First-principles data

PBE0-D3(BJ)//ωB97X-D3(BJ) gives the CClBr + I⁻ channel of DEA to gaseous CClBrI (remark: not checked against measurements) a thermochemical threshold at 0 K of -1.06 eV.

r2SCAN-D4//ωB97X-D3(BJ) gives ion-pair production in the gas phase (e + NbF₄(NCO) → NbF₃(NCO)⁺ + F⁻ + e) (remark: not checked against measurements) a thermochemical threshold at 0 K of 9.65 eV.

ωB97M-V//ωB97X-D3(BJ) gives the gas-phase dissociative electron attachment e⁻ + Ta(NtBu)(NMe2)2 → Ta(NMe2)2 + NtBu⁻ (remark: not checked against measurements) a thermochemical threshold at 0 K of 5.54 eV.

B2GP-PLYP-D3(BJ)//ωB97X-D3(BJ) predicts that the process CHF₂CF₂(g) + e⁻ → C₂F₄(g) + H⁺(g) + 2e⁻ (parent molecule: 1,1,2,2-tetrafluoroethyl radical) (remark: not checked against measurements) has a thermochemical threshold at 0 K of 15.71 eV.

r2SCAN-D4//ωB97X-D3(BJ) predicts that the OH⁻ + Pb(OH) fragmentation channel in DEA to gaseous Pb(OH)₂ (remark: not checked against measurements) has a thermochemical threshold at 0 K of 1.75 eV.

ωB97M-V//ωB97X-D3(BJ) gives the gas-phase ion-pair formation e⁻ + Si(NMe2)3(NEtMe) → Si(NMe2)2(NEtMe)⁺ + NMe2⁻ + e⁻ (remark: not checked against measurements) a thermochemical threshold at 0 K of 8.61 eV.

B2GP-PLYP-D3(BJ)//ωB97X-D3(BJ) predicts that the gas-phase dissociative electron attachment e⁻ + SnMe(NMe2)3 → SnMe(NMe2)2⁻ + NMe2 (remark: not checked against measurements) has a thermochemical threshold at 0 K of 0.61 eV.

CCSD(T)//ωB97X-D3(BJ) gives the process CoClBr(g) + e⁻ → CoBr(g) + Cl⁺(g) + 2e⁻ (remark: not checked against measurements) a thermochemical threshold at 0 K of 17.18 eV.

CCSD(T)//ωB97X-D3(BJ) gives ion-pair production in the gas phase (e + C₂H₃Cl → CH₂CCl⁺ + H⁻ + e) (parent molecule: chloroethylene) (remark: not checked against measurements) a thermochemical threshold at 0 K of 12.08 eV.

PBE0-D3(BJ)//ωB97X-D3(BJ) predicts that the process e⁻ + CF₃CF=CH₂ → CF₃CFCH⁻ + H (DEA, gas phase) (parent molecule: 2,3,3,3-tetrafluoropropene) (remark: not checked against measurements) has a thermochemical threshold at 0 K of 2.66 eV.

B2GP-PLYP-D3(BJ)//ωB97X-D3(BJ) predicts that the gas-phase dissociative electron attachment e⁻ + MoCp(OMe)2 → Mo(OMe)2 + Cp⁻ (remark: not checked against measurements; a ground state's spin is unsure) has a thermochemical threshold at 0 K of 1.88 eV.

ωB97M-V//ωB97X-D3(BJ) gives the gas-phase ion-pair formation e⁻ + Ir(C5Me5)(C2H4) → Ir(C2H4)⁺ + C5Me5⁻ + e⁻ (remark: not checked against measurements) a thermochemical threshold at 0 K of 10.22 eV.

r2SCAN-D4//ωB97X-D3(BJ) predicts that dissociative electron capture by gaseous GaF₂Cl to give GaFCl⁻ and atomic fluorine (remark: not checked against measurements) has a thermochemical threshold at 0 K of 2.20 eV.

PBE0-D3(BJ)//ωB97X-D3(BJ) predicts that the TeO + F⁻ channel of DEA to gaseous TeOF (remark: not checked against measurements) has a thermochemical threshold at 0 K of 0.38 eV.

ωB97M-V//ωB97X-D3(BJ) predicts that the gas-phase dissociative electron attachment e⁻ + AlCl2(dmp) → AlCl(dmp) + Cl⁻ (dmp: 3-dimethylaminopropyl) (remark: not checked against measurements) has a thermochemical threshold at 0 K of 1.97 eV.

ωB97M-V//ωB97X-D3(BJ) gives the gas-phase dissociative electron attachment e⁻ + B(CH2tBu)Cl2 → BCl2⁻ + CH2tBu (remark: not checked against measurements) a thermochemical threshold at 0 K of 3.06 eV.

ωB97M-V//ωB97X-D3(BJ) predicts that dissociative electron capture by gaseous BH₂(OH) to give BH(OH)⁻ and atomic hydrogen (remark: not checked against measurements) has a thermochemical threshold at 0 K of 4.33 eV.

PBE0-D3(BJ)//ωB97X-D3(BJ) predicts that dissociative ionization of gaseous GaCl₂(OCH₂CF₃) to GaCl₂⁺ + OCH₂CF₃ + 2e⁻ by electron impact (remark: not checked against measurements) has a thermochemical threshold at 0 K of 11.72 eV.

B2GP-PLYP-D3(BJ)//ωB97X-D3(BJ) gives dissociative electron capture by gaseous LaBr₂(NH₂) to give LaBr(NH₂)⁻ and atomic bromine (remark: not checked against measurements) a thermochemical threshold at 0 K of 3.76 eV.

B2GP-PLYP-D3(BJ)//ωB97X-D3(BJ) gives the gas-phase dissociative ionization e⁻ + 1-C6H12 → nPr + allyl⁺ + 2 e⁻ (parent molecule: 1-hexene, allyl: allyl radical) (remark: this method's mean absolute error is over its lab check's limit) a thermochemical threshold at 0 K of 11.03 eV.

r2SCAN-D4//ωB97X-D3(BJ) gives the gas-phase dissociative ionization e⁻ + SiHMe2Cl → SiMe2Cl + H⁺ + 2 e⁻ (remark: not checked against measurements) a thermochemical threshold at 0 K of 17.37 eV.

CCSD(T)//ωB97X-D3(BJ) gives the gas-phase dissociative electron attachment e⁻ + MoMe(CO) → MoMe⁻ + CO (remark: not checked against measurements) a thermochemical threshold at 0 K of 0.29 eV.

r2SCAN-D4//ωB97X-D3(BJ) gives the gas-phase dissociative electron attachment e⁻ + C2F5I → CF2ICF2⁻ (as loosely held pieces) + F (parent molecule: pentafluoroiodoethane) (remark: not checked against measurements) a thermochemical threshold at 0 K of 2.20 eV.

B2GP-PLYP-D3(BJ)//ωB97X-D3(BJ) predicts that ion-pair production in the gas phase (e + HNiPr₂ → (CH₃)₂CHNHC(CH₃)₂⁺ + H⁻ + e) (parent molecule: diisopropylamine) (remark: not checked against measurements) has a thermochemical threshold at 0 K of 7.97 eV.

CCSD(T)//ωB97X-D3(BJ) predicts that the gas-phase dissociative electron attachment e⁻ + In(OMe) → In⁻ + OCH3 (remark: not checked against measurements; an atom's spin-orbit lowering may be too small) has a thermochemical threshold at 0 K of 3.17 eV.

ωB97M-V//ωB97X-D3(BJ) predicts that the gas-phase dissociative electron attachment e⁻ + MoH(CO)5 → MoH(CO)4⁻ + CO (remark: not checked against measurements) has a thermochemical threshold at 0 K of -1.35 eV.

r2SCAN-D4//ωB97X-D3(BJ) predicts that the gas-phase ion-pair formation e⁻ + Rh(NMe2) → Rh⁺ + NMe2⁻ + e⁻ (remark: not checked against measurements; an atom's spin-orbit lowering may be too small) has a thermochemical threshold at 0 K of 9.55 eV.

B2GP-PLYP-D3(BJ)//ωB97X-D3(BJ) gives the gas-phase dissociative ionization e⁻ + Re(O)Me → ReMe + O⁺ + 2 e⁻ (remark: not checked against measurements; includes a large, rough spin-orbit shift) a thermochemical threshold at 0 K of 20.30 eV.

r2SCAN-D4//ωB97X-D3(BJ) predicts that the gas-phase ion-pair formation e⁻ + CH2=C=CH2 → CH2C≡CH⁺ + H⁻ + e⁻ (parent molecule: allene) (remark: not checked against measurements) has a thermochemical threshold at 0 K of 11.85 eV.

B2GP-PLYP-D3(BJ)//ωB97X-D3(BJ) predicts that W–H bond scission on electron attachment to gas-phase WH giving W⁻ and neutral H (remark: not checked against measurements) has a thermochemical threshold at 0 K of 1.84 eV.

ωB97M-V//ωB97X-D3(BJ) gives the gas-phase dissociative ionization e⁻ + WCl5(SMe2) → WCl4(SMe2) + Cl⁺ + 2 e⁻ (remark: not checked against measurements) a thermochemical threshold at 0 K of 15.47 eV.

r2SCAN-D4//ωB97X-D3(BJ) gives the gas-phase EI fragmentation TaCl₅(AsH₃) + e⁻ → [TaCl₄(AsH₃)]⁺ + Cl + 2e⁻ (remark: not checked against measurements) a thermochemical threshold at 0 K of 10.48 eV.